Computed values

| compound | symmetry | theory | result |
|---|---|---|---|
| Nb6V3O11 | P-3m1 | r²SCAN+U, with HSE06's ε∞ | highest Γ-point phonon frequency including LO–TO splitting 665 cm⁻¹ |
| Cu$_{6}$Cr$_{3}$RhMo$_{4}$O$_{24}$ | #148 | r²SCAN, with HSE06's ε∞ | highest Γ-point phonon frequency including LO–TO splitting 764 cm⁻¹; maximum principal refractive index n$_{max}$ 2.79 |
| FeAl(BO3)2 | R-3 | r²SCAN+U, with HSE06's ε∞ | highest Γ-point phonon frequency including LO–TO splitting 1418 cm⁻¹ |
| ScMo(BO$_{3}$)$_{2}$ | #148 | r²SCAN+U, with HSE06's ε∞ | highest Γ-point phonon frequency including LO–TO splitting 1382 cm⁻¹ |
| triclinic MnTiGeO5 | P-1, triclinic | r²SCAN+U, with HSE06's ε∞ | highest Γ-point phonon frequency including LO–TO splitting 899 cm⁻¹; static birefringence 9.26 |
| V$_{3}$MoO$_{6}$ | #146 | r²SCAN+U, with HSE06's ε∞ | highest Γ-point phonon frequency including LO–TO splitting 697 cm⁻¹; maximum principal refractive index n$_{max}$ 2.65 |
| KLaMn2O6 | Fm-3m | r²SCAN+U, with HSE06's ε∞ | highest Γ-point phonon frequency including LO–TO splitting 794 cm⁻¹; maximum principal refractive index n$_{max}$ 2.74 |
| Bi$_{2}$VTe$_{4}$ | #166 | r²SCAN+rVV10, with PBEsol+U's ε∞ | highest Γ-point phonon frequency including LO–TO splitting 188 cm⁻¹; maximum principal refractive index n$_{max}$ 4.86 |
| Ba$_{3}$SrNiO$_{5}$ | #129 | r²SCAN+U, with HSE06's ε∞ | highest Γ-point phonon frequency including LO–TO splitting 582 cm⁻¹; width of the negative-permittivity region between 30 and 330 cm⁻¹ 159 cm⁻¹ |
| Bi17W3O33 | P1 | r²SCAN+U, with HSE06's ε∞ | highest Γ-point phonon frequency including LO–TO splitting 854 cm⁻¹; maximum principal refractive index n$_{max}$ 2.53 |
| Ta$_{2}$V$_{4}$O$_{9}$ | #150 | r²SCAN+U, with HSE06's ε∞ | highest Γ-point phonon frequency including LO–TO splitting 743 cm⁻¹ |
| TiNbVO6 | Cm | r²SCAN, with HSE06's ε∞ | highest Γ-point phonon frequency including LO–TO splitting 872 cm⁻¹; maximum principal refractive index n$_{max}$ 2.45 |
| Gd$_{2}$WO$_{6}$ | #19 | r²SCAN, with HSE06's ε∞ | highest Γ-point phonon frequency including LO–TO splitting 839 cm⁻¹ |
| Ti2Ta3V3O16 | P-1 | r²SCAN, with HSE06's ε∞ | highest Γ-point phonon frequency including LO–TO splitting 852 cm⁻¹; maximum principal refractive index n$_{max}$ 2.40 |
| manganese(II) titanate | #161 | r²SCAN+U, with HSE06's ε∞ | highest Γ-point phonon frequency including LO–TO splitting 788 cm⁻¹; static birefringence 0.94 |
| K2NiF4-type Sr$_{2}$MnO$_{4}$ | - | r²SCAN+U, with PBEsol+U's ε∞ | highest Γ-point phonon frequency including LO–TO splitting 687 cm⁻¹; static birefringence 1.37 |
| GdTiMoO$_{6}$ | #14 | r²SCAN+U, with HSE06's ε∞ | highest Γ-point phonon frequency including LO–TO splitting 845 cm⁻¹; maximum principal refractive index n$_{max}$ 2.39 |
| Ca4CrIrV2O12 | P-1 | r²SCAN+U, with HSE06's ε∞ | highest Γ-point phonon frequency including LO–TO splitting 768 cm⁻¹; maximum principal refractive index n$_{max}$ 2.89 |
| nickel tantalate | #60 | r²SCAN+U, with HSE06's ε∞ | highest Γ-point phonon frequency including LO–TO splitting 889 cm⁻¹; maximum principal refractive index n$_{max}$ 2.18 |
| CaFeSbO$_{5}$ | #15 | r²SCAN+U, with HSE06's ε∞ | highest Γ-point phonon frequency including LO–TO splitting 817 cm⁻¹; static birefringence 1.15 |
| BiRuO$_{4}$ | #14 | r²SCAN+U, with PBEsol+U's ε∞ | highest Γ-point phonon frequency including LO–TO splitting 753 cm⁻¹; maximum principal refractive index n$_{max}$ 4.67 |